Calculated properties

We ran RPBE ΔSCF on r2SCAN+rVV10 geometries on a C atom (in C7H10Pt; bonded to 3 H and C) of reacted Pt(MeCp)Me3 (split into C7H10Pt (on Co) and 2 × CH3 (on Co)) on adsorbate-free Co (0001) facet (at a coverage of 1.19/nm²) (remark: its lab check passed, but had no case like this; other products may be lower; the hole is probably overscreened in this small cell; a charge-transfer final state, so the main line may lie higher) and found that its carbon 1s electron binding energy below the Fermi level after calibration against a single experimental peak is 285.26 eV.
When a C atom (in C7H11HfO2; bonded to 3 H and O) of the adsorbed product of the step O-Hf(MeCp)2(OMe)* + H2O → O-Hf(MeCp)(OH)(OMe)* + MeCpH (earlier: Hf(MeCp)2Me(OMe) binds at O-H and loses Me as CH4) on (101)-oriented α-cristobalite SiO₂ with a single-silanol surface concentration of 4.9 × 10¹⁴ cm⁻² (at a coverage of 0.61/nm²) is calculated with HSE06 ΔSCF on r2SCAN+rVV10 geometries (remark: its lab check passed, but had no case like this; the product may have lower forms), the binding energy Eb of the carbon 1s level with respect to the vacuum level of the surface without adsorbates (calibrated to one measured line) is 292.03 eV.
We ran r2SCAN ΔSCF on r2SCAN+rVV10 geometries on a C atom (bonded to H and 2 C, and to Ga of the surface) of intact adsorbed InCp on amorphous InGaZnO4 with 6.9 OH per nm² (coverage 0.86 per nm²) (remark: its lab check passed, but had no case like this; one small patch, and a learned potential made the glass; the surface is metastable, as it has a lower form; partly dissociated, with a bond stretched by over 18%) and found that its binding energy Eb of the carbon 1s level with respect to the vacuum level of the surface without adsorbates (calibrated to one measured line) is 288.61 eV.
We ran PBEsol ΔSCF on r2SCAN+rVV10 geometries on a C atom (in C3H7Cl2Si; bonded to 2 H and 2 C) of reacted Si(nPr)Cl3 (split into C3H7Cl2Si (on Ru) and Cl (on Ru)) on adsorbate-free Ru (0001) facet (at a coverage of 0.99/nm²) (remark: its lab check passed, but had no case like this; other products may be lower) and found that its carbon 1s electron binding energy below the Fermi level after calibration against a single experimental peak is 284.49 eV.